DFT results

compound	space group	case	theory	remark	result
ordered ZrSi₀.₂₅Ge₀.₇₅	Pmm2, no. 25	-	r2SCAN meta-GGA	-	density of states within about 0.2 eV of the Fermi level 0.296 states/eV per atom
Mn2CoNi	P4/mmm	+3.6% shear strain between [100] and [001]	DFT-LDA	-	density of states within about 0.2 eV of the Fermi level 0.986 states/eV per atom; mean Fermi velocity 2.450 10⁵ m/s; spin polarisation near the Fermi level 32.81 %; largest spin moment on one atom 3.135 μB
orthorhombic NiGe	Pnma	-3% biaxial strain in the (010) plane	WC	-	density of states within about 0.2 eV of the Fermi level 0.303 states/eV per atom
WTaCSi	R3m, no. 160	-	r2SCAN+rVV10	-	density of states within about 0.2 eV of the Fermi level 0.697 states/eV per atom; mean Fermi velocity 4.325 10⁵ m/s
ordered Ti₀.₇₅Zr₀.₂₅Si	Pmmm, no. 47	-	DFT (PBE)	-	density of states within about 0.2 eV of the Fermi level 0.589 states/eV per atom
HfZrN2	C2/m	+3% uniaxial strain along [001]	DFT (PBE)	-	density of states within about 0.2 eV of the Fermi level 0.251 states/eV per atom; energy relative to the unstrained cell 13.84 meV/atom; uniaxial stress, positive in tension 12.18 GPa
B1 lanthanum monoarsenide	-	(001)-plane biaxial strain: -3%, cell clamped out of plane	r2SCAN meta-GGA	doubtful	density of states within about 0.2 eV of the Fermi level 0.054 states/eV per atom
IrAl₃Cu₂	P4mm, no. 99	at p = 1.5 GPa	SCAN	-	density of states within about 0.2 eV of the Fermi level 0.375 states/eV per atom
TaWN2	P3m1	+4.5% biaxial strain in the (0001) plane	DFT-LDA	-	density of states within about 0.2 eV of the Fermi level 0.606 states/eV per atom; mean Fermi velocity 3.399 10⁵ m/s
SrTi₃O₆	R32, no. 155	-	DFT (PBE)	-	density of states within about 0.2 eV of the Fermi level 0.498 states/eV per atom; spin polarisation near the Fermi level 90.10 %; largest spin moment on one atom 0.867 μB
CsMoO₃	Pm3̄m, no. 221	-	LAK	doubtful	density of states within about 0.2 eV of the Fermi level 0.238 states/eV per atom
B₂NAs	C2/m, no. 12	lattice parameters set to B₂NP values	r2SCAN meta-GGA	-	density of states within about 0.2 eV of the Fermi level 0.229 states/eV per atom
ordered Zr₀.₅Ti₀.₅WSi₂	Pmm2, no. 25	-	r2SCAN meta-GGA	-	density of states within about 0.2 eV of the Fermi level 0.415 states/eV per atom
NaMoO2	R-3m	-	WC	-	density of states within about 0.2 eV of the Fermi level 0.263 states/eV per atom; mean Fermi velocity 6.316 10⁵ m/s
CoPbH₃	Cmcm, no. 63	(010)-plane biaxial strain: +2.4%, cell clamped out of plane	r2SCAN+rVV10	-	density of states within about 0.2 eV of the Fermi level 0.453 states/eV per atom; energy relative to the unstrained cell 6.073 meV/atom; mean in-plane stress, positive in tension 3.495 GPa
Sr₂OsO₂S₂	Imm2, no. 44	-	r2SCAN meta-GGA	-	density of states within about 0.2 eV of the Fermi level 0.350 states/eV per atom
L12 ScPd3	Pm-3m	-	SCAN	-	density of states within about 0.2 eV of the Fermi level 0.602 states/eV per atom; mean Fermi velocity 3.998 10⁵ m/s
SiNbO4	R-3m	-	DFT (PBE)	-	density of states within about 0.2 eV of the Fermi level 0.329 states/eV per atom
Nb3WMo3	R3m	+1% biaxial strain in the (0001) plane	DFT-LDA	-	density of states within about 0.2 eV of the Fermi level 0.838 states/eV per atom
NbRuO₄	Cmmm, no. 65	(010) in-plane biaxial strain of -1%	DFT (PBEsol)	-	density of states within about 0.2 eV of the Fermi level 0.681 states/eV per atom; energy relative to the unstrained cell 4.923 meV/atom; mean in-plane stress, positive in tension -6.892 GPa
Sr2NbSnO6	P4/mmm	-	DFT (PBEsol)	-	density of states within about 0.2 eV of the Fermi level 0.418 states/eV per atom
CoCuGaSb	Pmc2₁, no. 26	(001) in-plane biaxial strain of +2%	DFT (PBEsol)	-	density of states within about 0.2 eV of the Fermi level 0.361 states/eV per atom; energy relative to the unstrained cell 3.743 meV/atom; mean in-plane stress, positive in tension 1.702 GPa
PbSiCSn	R3m, no. 160	-	rVV10	-	density of states within about 0.2 eV of the Fermi level 0.388 states/eV per atom; mean Fermi velocity 7.670 10⁵ m/s
LaRu2Cd2B	P4/mmm	+3% biaxial strain in the (001) plane	optB88-vdW	-	density of states within about 0.2 eV of the Fermi level 0.621 states/eV per atom; energy relative to the unstrained cell 21.10 meV/atom; mean in-plane stress, positive in tension 5.857 GPa
TaVN₂	Pmm2, no. 25	-	DFT (PBEsol)	doubtful	density of states within about 0.2 eV of the Fermi level 0.097 states/eV per atom
HfZrTiN₃	P3m1, no. 156	(0001) in-plane biaxial strain of +1.5%	WC	-	density of states within about 0.2 eV of the Fermi level 0.336 states/eV per atom
HfNiSi₄	R3̄m, no. 166	-	DFT (PBEsol)	-	density of states within about 0.2 eV of the Fermi level 0.321 states/eV per atom
Ti6InAlC2	P4/mmm	+2.25% shear strain between [001] and [100]	r2SCAN meta-GGA	-	density of states within about 0.2 eV of the Fermi level 0.601 states/eV per atom; energy relative to the unstrained cell 2.140 meV/atom; shear stress 2.083 GPa
ordered Al₀.₅In₁.₅NAs	Pm, no. 6	-	DFT (PBE)	-	density of states within about 0.2 eV of the Fermi level 0.099 states/eV per atom
ScVSi₂	Pmc2₁, no. 26	-	DFT (PBEsol)	-	density of states within about 0.2 eV of the Fermi level 0.353 states/eV per atom
AgAuCu₃Al₅	Cm, no. 8	(100) in-plane biaxial strain of -1%	DFT (PBE)	-	density of states within about 0.2 eV of the Fermi level 0.224 states/eV per atom; energy relative to the unstrained cell 1.923 meV/atom; mean in-plane stress, positive in tension -1.945 GPa
Ni₇Pd	Fm3̄m, no. 225	-	DFT (PBEsol)	-	density of states within about 0.2 eV of the Fermi level 1.602 states/eV per atom; spin polarisation near the Fermi level -79.49 %; shear modulus (Hill average) 100.5 GPa; Young's modulus (Hill average) 261.9 GPa; elastic constant C11 305.0 GPa; elastic constant C12 179.9 GPa